| compound | symmetry | case | functional | remark | energy of formation [eV/atom] |
|---|---|---|---|---|---|
| monoclinic ZrSnSe2Te2 | P2/m | - | HSE06 | doubtful: it includes the strain energy of another functional's geometry | -0.74 |
| trigonal CdNi2Br6 | P-31m | - | r2SCAN+rVV10 | - | -1.00 |
| triclinic SrVSbO6 | P-1 | 33% unlike-species pairs, P-1 ordering | PBEsol | - | -2.28 |
| tetragonal CoNi3 | I4/mmm | - | PBEsol | - | 0.01 |